At the r²SCAN level, HgMg2Te3 (space group Cmc2_1, orthorhombic) shows a mass per unit volume of 5.09 g/cm³, an energy above the convex hull of competing phases of 13 meV atom⁻¹ and a crystal binding energy relative to isolated atoms of 2.54 eV atom⁻¹.

According to r²SCAN, B2MoTi (space group Amm2, orthorhombic) has a mass per unit volume of 6.70 g/cm³, an energy above the convex hull of competing phases of -16 meV atom⁻¹, a crystal binding energy relative to isolated atoms of 6.54 eV atom⁻¹ and a density of states at the Fermi level of 0.17 per eV per atom.

At the r²SCAN level, Al2Ga2Sr (space group I4/mmm, tetragonal) shows a mass per unit volume of 4.46 g/cm³, an energy above the convex hull of competing phases of -34 meV atom⁻¹, a crystal binding energy relative to isolated atoms of 3.37 eV atom⁻¹ and a density of states at the Fermi level of 0.27 per eV per atom.

According to r²SCAN, Ba4Ga2O7 (space group P2_1/c, monoclinic) has a mass per unit volume of 5.85 g/cm³, an energy above the convex hull of competing phases of -41 meV atom⁻¹ and a crystal binding energy relative to isolated atoms of 5.25 eV atom⁻¹.